Computed values

* hydrogen interstitial (H_i) in amorphous Ga-Zn oxide with Ga:Zn = 1:2, q = -1, d(H–Zn) = 1.64 Å, 1.96 Å, d_min(H···O) = 2.79 Å: r²SCAN (remark: a learned potential made the glass; this method's wavenumbers just missed their lab check) highest-frequency H vibrational mode (harmonic) 1510 1/cm, net Bader charge of H -0.45 e
* H_i in a-InGaZnO4 (quench rate 270 K/ps), defect charge -1, In–H bond of 1.76 Å, H to nearest O 2.50 Å: r²SCAN (remark: a learned potential made the glass; this method's wavenumbers just missed their lab check) highest-frequency H vibrational mode (harmonic) 1647 1/cm, net Bader charge of H -0.37 e
* H interstitial in amorphous In-Ga-Zn-O (In:Ga:Zn = 10:1:1), q = -1, d(H–In) = 1.98 Å, 2.01 Å, d_min(H···O) = 2.44 Å: r²SCAN (remark: a learned potential made the glass; this method's wavenumbers just missed their lab check) highest-frequency H vibrational mode (harmonic) 1231 1/cm, net Bader charge of H -0.48 e
* O vacancy with one H inside, in amorphous InZnO (cation ratio In:Zn = 5:1), q = -1, d(H–In) = 2.01 Å, 2.06 Å, d_min(H···O) = 2.57 Å: r²SCAN (remark: a learned potential made the glass; this method's wavenumbers just missed their lab check) highest-frequency H vibrational mode (harmonic) 1094 1/cm, net Bader charge of H -0.50 e
* H interstitial in amorphous In-Ga-Zn-O (In:Ga:Zn = 2:1:2), q = -1, d(H–In) = 1.81 Å, 2.00 Å, d_min(H···O) = 2.43 Å: r²SCAN (remark: a learned potential made the glass; this method's wavenumbers just missed their lab check) highest-frequency H vibrational mode (harmonic) 1513 1/cm, net Bader charge of H -0.43 e
* hydrogen interstitial (H_i) in amorphous In-Ga oxide with In:Ga = 1:2, H bound to In/Ga at 1.81/1.90 Å, q = -1, no O closer to H than the one at 2.46 Å: r²SCAN (remark: a learned potential made the glass; this method's wavenumbers just missed their lab check) highest-frequency H vibrational mode (harmonic) 1580 1/cm, net Bader charge of H -0.48 e
* an O vacancy holding one H in amorphous In-Ga-Zn oxide (In:Ga:Zn = 1:3:2), charge -1, with H bonded to In at 1.79 Å, Zn at 2.11 Å, and 2.52 Å from the nearest O: r²SCAN (remark: a learned potential made the glass; this method's wavenumbers just missed their lab check) highest-frequency H vibrational mode (harmonic) 1612 1/cm, net Bader charge of H -0.44 e
* interstitial H in amorphous In-Zn oxide (In:Zn = 2:1), charge -1, with H bonded to In at 1.91 Å, In at 2.09 Å, and 2.55 Å from the nearest O: r²SCAN (remark: a learned potential made the glass; this method's wavenumbers just missed their lab check) highest-frequency H vibrational mode (harmonic) 1206 1/cm, net Bader charge of H -0.45 e
* O vacancy with one H inside, in amorphous InSiO (cation ratio In:Si = 5:1), in charge state -1, with hydrogen bound to three indium atoms (1.88, 1.98, 2.42 Å) and 2.39 Å from the nearest oxygen: r²SCAN (remark: a learned potential made the glass; this method's wavenumbers just missed their lab check) highest-frequency H vibrational mode (harmonic) 1392 1/cm, net Bader charge of H -0.49 e
* hydrogen interstitial (H_i) in amorphous Ga-Zn oxide with Ga:Zn = 2:1, q = -1, d(H–Zn) = 1.65 Å, 1.93 Å, d_min(H···O) = 2.60 Å: r²SCAN (remark: a learned potential made the glass; this method's wavenumbers just missed their lab check) highest-frequency H vibrational mode (harmonic) 1415 1/cm, net Bader charge of H -0.44 e
* H interstitial in amorphous In-Ga-Zn-O (In:Ga:Zn = 1:4:1), q = -1, d(H–In) = 1.73 Å, 2.36 Å, d_min(H···O) = 2.57 Å: r²SCAN (remark: a learned potential made the glass; this method's wavenumbers just missed their lab check) highest-frequency H vibrational mode (harmonic) 1715 1/cm, net Bader charge of H -0.38 e
* interstitial H in amorphous In-Ga-Zn oxide (In:Ga:Zn = 3:1:1), charge -1, with H bonded to In at 1.81 Å, In at 1.86 Å, and 2.15 Å from the nearest O: r²SCAN (remark: a learned potential made the glass; this method's wavenumbers just missed their lab check) highest-frequency H vibrational mode (harmonic) 1567 1/cm, net Bader charge of H -0.38 e
* substitutional hydrogen on an oxygen site, H_O, in amorphous indium gallium zinc oxide (In:Ga:Zn = 4:2:3), q = +1, d(H–In) = 1.83 Å, 2.16 Å, d_min(H···O) = 2.43 Å: r²SCAN (remark: a learned potential made the glass; this method's wavenumbers just missed their lab check) highest-frequency H vibrational mode (harmonic) 1505 1/cm, net Bader charge of H -0.45 e
* hydrogen interstitial (H_i) in amorphous In-Ga oxide with In:Ga = 1:1, q = -1, d(H–In) = 1.77 Å, 2.15 Å, d_min(H···O) = 2.54 Å: r²SCAN (remark: a learned potential made the glass; this method's wavenumbers just missed their lab check) highest-frequency H vibrational mode (harmonic) 1684 1/cm, net Bader charge of H -0.42 e
* O vacancy with one H inside, in amorphous GaZnO (cation ratio Ga:Zn = 1:5), q = +1, d(H–Zn) = 1.63 Å, 1.85 Å, d_min(H···O) = 2.93 Å: r²SCAN (remark: a learned potential made the glass; this method's wavenumbers just missed their lab check) highest-frequency H vibrational mode (harmonic) 1478 1/cm, net Bader charge of H -0.43 e
* O vacancy with one H inside, in amorphous InGaO (cation ratio In:Ga = 2:1), H bound to Ga/In at 1.57/2.03 Å, q = -1, no O closer to H than the one at 2.59 Å: r²SCAN (remark: a learned potential made the glass; this method's wavenumbers just missed their lab check) highest-frequency H vibrational mode (harmonic) 1944 1/cm, net Bader charge of H -0.46 e